{"compound": "rhombohedral BaO3Ti", "system": "Ge-on-Ti substitution (Ge_Ti)", "method": "r2SCAN", "remark": "this charge state isn't settled", "distance from the Ge atom to its nearest neighbour, O (charge +2) [Å]": 1.79, "displacement of the Ge atom from the lattice site (charge +2) [Å]": 0.22}